Simulation summary

Task: estimate the r2SCAN+U result for Sr<sub>2</sub>CoMnO<sub>6</sub> (space group Fm-3m).
Answer: density 5.63 g/cm³, energy above competing phases 62 meV/atom and states at Fermi level 0.41 per eV per atom

Task: estimate the r2SCAN+rVV10 result for Ba<sub>3</sub>Ir<sub>4</sub>Ge<sub>4</sub> (space group I-43m).
Answer: density 10.17 g/cm³, cohesive energy 5.45 eV/atom and states at Fermi level 0.56 per eV per atom

Q: What does r2SCAN+rVV10 give for Au<sub>2</sub>InGa<sub>2</sub>Sn (space group Fmm2)?
A: The density is 10.58 g/cm³, the energy above competing phases is 164 meV/atom, the cohesive energy is 3.35 eV/atom and the states at Fermi level is 0.30 per eV per atom.

Q: What does r2SCAN meta-GGA give for TlMgCl<sub>3</sub> (space group Pnma)?
A: The density is 4.29 g/cm³, the energy above competing phases is 17 meV/atom and the cohesive energy is 3.32 eV/atom.

Task: estimate the r2SCAN+rVV10 result for rutile-type SiO<sub>2</sub>.
Answer: density 4.29 g/cm³, energy above competing phases 93 meV/atom and cohesive energy 6.47 eV/atom
When it is measured, the density is 4.2874 g/cm³ (stishovite, tetragonal, X-ray) and the cohesive energy is 1809.7 kJ/mol (stishovite, 298 K, enthalpy of atomisation from thermochemical data).

Q: What does rev-vdW-DF2 give for beta-HfNI?
A: The density is 8.56 g/cm³ and the energy above competing phases is 26 meV/atom.

Task: estimate the r2SCAN+rVV10 result for AuHg (space group P-3m1).
Answer: density 16.83 g/cm³, cohesive energy 2.20 eV/atom and states at Fermi level 0.258 per eV per atom

Q: What does r2SCAN meta-GGA give for Pr<sub>2</sub>Ni<sub>2</sub>I (space group P6<sub>3</sub>/mmc)?
A: The density is 6.87 g/cm³, the energy above competing phases is 11 meV/atom and the states at Fermi level is 0.80 per eV per atom.

Task: estimate the r2SCAN meta-GGA result for Na<sub>3</sub>VO<sub>4</sub> (space group Pmn2<sub>1</sub>).
Answer: density 2.60 g/cm³, energy above competing phases -101 meV/atom and cohesive energy 4.75 eV/atom
In the lab, Na3VO4 (cubic) shows a density of 2.722 g/cm³.

Q: What does r2SCAN meta-GGA give for Nd<sub>2</sub>MgTiO<sub>6</sub> (space group R-3)?
A: The density is 6.42 g/cm³ and the energy above competing phases is 23 meV/atom.

Q: What does r2SCAN+rVV10 give for ZrVGe (space group I4/mmm)?
A: The density is 7.10 g/cm³ and the states at Fermi level is 0.48 per eV per atom.

Q: What does r2SCAN+rVV10 give for AlSnTaO<sub>6</sub> (space group P4<sub>2</sub>nm)?
A: The density is 7.23 g/cm³, the energy above competing phases is 38 meV/atom and the cohesive energy is 6.42 eV/atom.

Q: What does r2SCAN+rVV10 give for elpasolite Cs<sub>2</sub>LiYCl<sub>6</sub> (space group Fm-3m)?
A: The density is 3.41 g/cm³, the energy above competing phases is -28 meV/atom and the cohesive energy is 4.08 eV/atom.
In experiments on it, the density is 3.31 g/cm³.

Task: estimate the r2SCAN meta-GGA result for RhTe<sub>4</sub> (space group P2<sub>1</sub>/c).
Answer: density 7.13 g/cm³, energy above competing phases 45 meV/atom, cohesive energy 3.15 eV/atom and states at Fermi level 0.30 per eV per atom

Q: What does rev-vdW-DF2 give for TlBaOBr (space group P2<sub>1</sub>/m)?
A: The density is 6.54 g/cm³.

Task: estimate the r2SCAN meta-GGA result for CoBe<sub>3</sub>Al<sub>2</sub> (space group R-3m).
Answer: density 3.78 g/cm³, energy above competing phases 16 meV/atom, cohesive energy 4.18 eV/atom and states at Fermi level 0.24 per eV per atom

Q: What does BEEF-vdW give for SbPO<sub>4</sub> (space group P2<sub>1</sub>/m)?
A: The density is 4.00 g/cm³.
When it is measured, the density is 4.45 g/cm³ (X-ray density).

Q: What does r2SCAN meta-GGA give for HoNiC (space group P4<sub>2</sub>/mmc)?
A: The density is 8.82 g/cm³, the energy above competing phases is -29 meV/atom and the states at Fermi level is 0.35 per eV per atom.

Task: estimate the r2SCAN meta-GGA result for LuOsSi (space group Pnma).
Answer: density 12.72 g/cm³, energy above competing phases 2 meV/atom, cohesive energy 6.44 eV/atom and states at Fermi level 0.82 per eV per atom

Q: What does r2SCAN+rVV10 give for CsLa<sub>2</sub>Th<sub>2</sub>Ni<sub>4</sub> (space group Immm)?
A: The density is 7.47 g/cm³, the energy above competing phases is 94 meV/atom, the cohesive energy is 4.81 eV/atom and the states at Fermi level is 0.89 per eV per atom.

Q: What does r2SCAN meta-GGA give for HoCuPb (space group P6<sub>3</sub>mc)?
A: The density is 10.98 g/cm³, the energy above competing phases is 28 meV/atom and the states at Fermi level is 0.12 per eV per atom.

Q: What does r2SCAN meta-GGA give for LiSi<sub>2</sub>As<sub>3</sub> (space group Cc)?
A: The density is 3.73 g/cm³, the energy above competing phases is 32 meV/atom and the cohesive energy is 3.52 eV/atom.

Q: What does r2SCAN meta-GGA give for AcUO<sub>4</sub> (space group P4/mmm)?
A: The density is 10.08 g/cm³, the energy above competing phases is 117 meV/atom, the cohesive energy is 7.01 eV/atom and the states at Fermi level is 0.20 per eV per atom.

Q: What does GGA-PBE give for Ba<sub>3</sub>Ta<sub>5</sub>N<sub>10</sub> (space group C2/m)?
A: The density is 8.72 g/cm³, the cohesive energy is 6.54 eV/atom and the states at Fermi level is 0.24 per eV per atom.